Computed values

Task: estimate the r2SCAN+rVV10 result for an MFM capacitor at V = 0 (film: Pca21 Hf0.5Zr0.5O2 (001), both electrodes: Nb (110)) (8 cation planes thick, ordered alloy, bcc Nb strained to fit the film, abrupt single-domain model, polarization counted from cubic fluorite, planes counted from the interface that the polarization points away from) (remark: not checked against measurements).
Answer: mean QTAIM charge of the cations in cation plane 7 2.66 e and mean QTAIM charge of the cations in cation plane 8 2.16 e

Q: What does r2SCAN+rVV10 give for a short-circuited metal-insulator-metal stack of hexagonal wurtzite AlN(0001) with SrO-terminated SrIrO3(001) on both sides (8 cation planes thick, cubic perovskite SrIrO3 strained to fit the film, abrupt single-domain model, planes counted from the interface that the polarization points away from) (remark: not checked against measurements; an electrode reconstructed)?
A: The mean QTAIM charge of the cations in cation plane 7 is 2.39 e and the mean QTAIM charge of the cations in cation plane 8 is 2.39 e.

Q: What does r2SCAN+rVV10 give for the short-circuited Re/wz-Al0.67Sc0.33N/Re heterostructure with all layers (0001)-oriented (8 cation planes thick, ordered alloy with zigzag chains of the rarer cation, hcp Re strained to fit the film, abrupt single-domain model, planes counted from the interface that the polarization points away from) (remark: not checked against measurements)?
A: The mean QTAIM charge of the cations in cation plane 7 is 2.22 e and the mean QTAIM charge of the cations in cation plane 8 is 2.12 e.

Q: What does r2SCAN+rVV10 give for ferroelectric t-PbTiO3(001) (P4mm) between (001)-oriented platinum plates with no voltage across them (17 cation planes thick, ending in TiO2, fcc Pt strained to fit the film, abrupt single-domain model, planes counted from the interface that the polarization points away from) (remark: not checked against measurements)?
A: The mean QTAIM charge of the cations in cation plane 7 is 2.29 e, the mean QTAIM charge of the cations in cation plane 8 is 1.43 e, the mean QTAIM charge of the cations in cation plane 9 is 2.29 e, the mean QTAIM charge of the cations in cation plane 10 is 1.43 e, the mean QTAIM charge of the cations in cation plane 11 is 2.29 e and the mean QTAIM charge of the cations in cation plane 12 is 1.43 e.

Task: estimate the r2SCAN+rVV10 result for a short-circuited metal-ferroelectric-metal capacitor of P4mm KNbO3(001) with SrO-terminated SrRuO3(001) as the metal (17 cation planes thick, ending in NbO2, cubic perovskite SrRuO3 strained to fit the film, abrupt single-domain model, planes counted from the interface that the polarization points away from) (remark: not checked against measurements).
Answer: mean QTAIM charge of the cations in cation plane 7 2.86 e, mean QTAIM charge of the cations in cation plane 8 0.83 e, mean QTAIM charge of the cations in cation plane 9 2.86 e, mean QTAIM charge of the cations in cation plane 10 0.83 e, mean QTAIM charge of the cations in cation plane 11 2.86 e and mean QTAIM charge of the cations in cation plane 12 0.83 e

Q: What does r2SCAN+rVV10 give for a short-circuited metal-insulator-metal stack (metal: Al(111), insulator: wurtzite Al0.67Sc0.33N(0001)) (8 cation planes thick, ordered alloy with zigzag chains of the rarer cation, fcc Al strained to fit the film, abrupt single-domain model, with 2/3 N added for each outermost cation at its top interface, polarized toward the top interface, planes counted from the interface that the polarization points away from) (remark: not checked against measurements; an electrode reconstructed)?
A: The mean QTAIM charge of the cations in cation plane 7 is 2.23 e and the mean QTAIM charge of the cations in cation plane 8 is 2.21 e.

Q: What does r2SCAN+rVV10 give for a shorted capacitor of polar (Pca21) Hf0.5Zr0.5O2 (001) between Pt(110) electrodes (8 cation planes thick, ordered alloy, fcc Pt strained to fit the film, abrupt single-domain model, polarization counted from cubic fluorite, polarized from bottom to top, with one O vacancy in the outermost layer at the top interface, one per 79 Å², neutral cell, planes counted from the interface that the polarization points away from) (remark: not checked against measurements; the electrode is strained by up to 5.7%; an electrode reconstructed)?
A: The mean QTAIM charge of the cations in cation plane 7 is 2.66 e and the mean QTAIM charge of the cations in cation plane 8 is 2.48 e.

Q: What does r2SCAN+rVV10 give for a shorted capacitor of polar (Pca21) HfO2 (001) between W(110) electrodes (8 cation planes thick, bcc W strained to fit the film, abrupt single-domain model, polarization counted from cubic fluorite, planes counted from the interface that the polarization points away from) (remark: not checked against measurements)?
A: The mean QTAIM charge of the cations in cation plane 7 is 2.65 e and the mean QTAIM charge of the cations in cation plane 8 is 2.28 e.